| Formula | Symmetry | Case | Method | Remark | E_f [eV] |
|---|---|---|---|---|---|
| NiGa2S4 | - | neutral Ni vacancy in a sheet, 28-atom cell, from the pure elements | MACE-MPA-0 (machine-learned potential) | - | 1.1 |
| Mo3WSe4Te4 | P3m1 | neutral native tungsten interstitial, 36-site supercell, all Δμ = 0 relative to the elemental phases | rVV10 | - | 3.5 |
| Zr2HfSiO8 | I-4 | neutral antisite silicon on the zirconium sublattice (4-fold site), 24-site supercell, all Δμ = 0 relative to the elemental phases | MACE-MPA-0 (machine-learned potential) | - | 2.9 |
| TiPt8 | I4/mmm | neutral Ti-on-Pt antisite (next to 11 Pt and 1 Ti), 27-atom cell, Pt-rich | DFT (r2SCAN) | doubtful: it includes the strain energy of another functional's geometry | 1.4 |
| Ta6In5 | P63/mmc | neutral In vacancy (next to 8 Ta), 44-atom cell, Ta-rich | PET-MAD-S 1.6 (machine-learned potential) | - | 2.8 |
| ZnMgO2 | Cmmm | neutral magnesium vacancy, 32-site supercell, all Δμ = 0 relative to the elemental phases | DFT (PBE) | - | 8.0 |
| YIn2GaO6 | R3 | neutral Ga-on-Y antisite, 40-atom cell, from the pure elements | DFT (PBE) | - | 4.9 |
| Si7C | P-43m | neutral antisite silicon on the carbon sublattice, Si-rich limit, 32-atom supercell | PET-OMAD-S (machine-learned potential) | - | -0.1 |
| Nb4Ta2AsP5 | Cm | neutral niobium vacancy (site 4 of 4), 36-site supercell, all Δμ = 0 relative to the elemental phases | optB86b-vdW | doubtful: it includes the strain energy of another functional's geometry | 4.0 |
| Ge3Si | P3m1 | neutral silicon vacancy, Ge-rich limit, 36-atom supercell | MACE-MPA-0 (machine-learned potential) | - | 2.1 |
| GaInN2 | P3m1 | neutral nitrogen vacancy (site 3 of 6), 36-site supercell, all Δμ = 0 relative to the elemental phases | PET-OMat-S (machine-learned potential) | - | 0.8 |
| ZnMg6S7 | R-3m | neutral sulfur vacancy (site 3 of 4), 42-site supercell, all Δμ = 0 relative to the elemental phases | r2SCAN+D3(BJ) | doubtful: it includes the strain energy of another functional's geometry | 5.2 |